{"compound": "tetragonal LaScNb2O8", "space_group": "#82", "method": "DFT (r2SCAN)", "density [g/cm³]": 5.506, "mean distance to the nearest neighbour [Å]": 1.954, "lattice constant a [Å]": 5.216, "lattice constant c [Å]": 11.04, "mean distance from Nb to its 4 nearest neighbours [Å]": 1.875}
{"compound": "trigonal ordered Ga0.5Al0.5P0.5As0.5", "space_group": "#156", "system": "As_{i}^{0} center, 36-atom cell, from the pure elements", "method": "WC", "remark": "doubtful: it includes the strain energy of another functional's geometry", "defect formation energy [eV]": 2.94}
{"compound": "L12 ScIn3", "system": "V_{Sc}^{0} center, 32-atom cell, In-rich", "method": "SevenNet-0 (machine-learned potential)", "defect formation energy [eV]": 0.22}
{"compound": "Sr3AsBr3", "space_group": "Pm-3m", "system": "neutral Br-on-As antisite, 28 atoms/cell", "method": "HSEsol", "calculated widest gap near the Fermi level [eV]": 2.437, "calculated gap between filled and empty levels [eV]": 0.000}